Calculated properties

According to r²SCAN, Cr6Ga4Pd [No. 123] has a net magnetization of 0.00 μB/atom. At the r²SCAN+DMFT at 600 K with a fixed double counting, paramagnetic level, Fe2Pd4Sn5Ti2Zr3 [No. 137] (double counting: fixed, bands: r2scan, kelvin: 600) shows a DMFT-calculated electronic gap of the paramagnet of 0.0 eV. According to r²SCAN+rVV10, Cu2SiO3(SeO3) [P-1] has a mean atomic volume of 13.1 A^3/atom. At the r²SCAN+U level, CoTi2O4 [I41/a] shows a density of 4.64 g/cc and an energy relative to the most stable decomposition products of 193 meV atom⁻¹. At the r²SCAN level, O5Si2Zn [No. 191] shows a net magnetization of 0.00 μB/atom. At the r²SCAN level, IrMgO4 [No. 30] shows a mean atomic volume of 10.7 A^3/atom. At the r²SCAN+rVV10 level, N6SnW3Zr [No. 147] shows a formation energy of -0.77 eV atom⁻¹. According to r²SCAN+U, CdCuO2 [No. 140] has a formation energy of -0.98 eV atom⁻¹. According to r²SCAN+rVV10, Se3Si [No. 14] has a formation energy of -0.33 eV atom⁻¹. According to r²SCAN, the (10-14) surface of Y2TiO2N2 [R3m] has a specific surface energy of 1.26 J m-2. According to r²SCAN+U, Ba2BiCoO5 [No. 14] has a net magnetization of 0.00 μB/atom. According to r²SCAN+rVV10, Bi6Br6NiO12Sr5 [No. 38] has a bulk modulus of 49 GPa. According to r²SCAN, ZrCoNi4 [P63mc] has a shear modulus μ of 87 GPa and a Young's modulus of 227 GPa. At the HSE06 level, CaFeN2 [No. 122] shows a calculated E_gap of 0.08 eV. According to r²SCAN+rVV10, I2OV2 [No. 139] has a mean atomic volume of 23.3 A^3/atom. According to r²SCAN+rVV10, AuBO4Sn [No. 1] has a formation energy of -1.66 eV atom⁻¹.